Calculated properties

Q: What does HISS give for vanadium substituting for In in bixbyite In2O3 (6-fold O-coordinated In site, mean distance 2.19 Å, total magnetic moment 0 μB for q = +2 and 1 μB for q = +1) (remark: such values missed their lab check)?
A: The E(q = +2, Req of q = +1) − E(q = +2, Req of q = +2) is 1.16 eV, the Huang-Rhys parameter for charge state +2, from the relaxed geometry of charge state +1 is 29, the effective mode energy in charge state +2, one-dimensional +2/+1 configuration coordinate is 36 meV, the E(q = +1, Req of q = +2) − E(q = +1, Req of q = +1) is 1.36 eV, the Huang-Rhys parameter for charge state +1, from the relaxed geometry of charge state +2 is 38 and the effective mode energy in charge state +1, one-dimensional +2/+1 configuration coordinate is 33 meV.

Q: What does r²SCAN + T-matrix and Boltzmann transport give for Sn substituting for Al in cubic AlAs (N_defect = 1e20 cm^-3, charge state +1, free-carrier scattering omitted) (remark: this method missed its lab check on dopants that give free carriers; the defect's scattering is probably a little low)?
A: The lattice thermal conductivity at 300 K with a boundary scattering length of 20 nm is 7.41 W m⁻¹ K⁻¹, the lattice thermal conductivity at 300 K with a boundary scattering length of 100 nm is 15.8 W m⁻¹ K⁻¹ and the lattice thermal conductivity at 300 K with a boundary scattering length of 1000 nm is 27.1 W m⁻¹ K⁻¹.

Task: estimate the harmonic transition-state theory on rev-vdW-DF2 result for the reaction Co(Cp)* → Co* + (Cp)* on Co/Si-terminated CoSi(100) (remark: this method missed its lab check on barriers; a much lower path may exist; DFT didn't follow the whole path).
Answer: log10(kf/s⁻¹) at 200 °C -9.7, log10(kf/s⁻¹) at 300 °C -5.7, log10(kf/s⁻¹) at 400 °C -2.8 and log10 kb (s⁻¹ per site, unit coverages) at 300 °C 8.4

Task: estimate the HSE06-D3(BJ)//r²SCAN+rVV10 result for the reaction O-H* + Mo(cht)(CO)3 → O-Mo(CO)3(cht·H)* (Mo(cht)(CO)3 = tricarbonyl(cycloheptatriene)molybdenum) on native oxide of molybdenum, modeled as amorphous MoO3 with 4.1 OH per nm² (surface cell area 1.46 nm²) (remark: r2SCAN+rVV10 missed its lab check on barriers; its electronic state is in doubt; one patch of a glass that a learned potential made).
Answer: ETS − E(separated reactants) 1.09 eV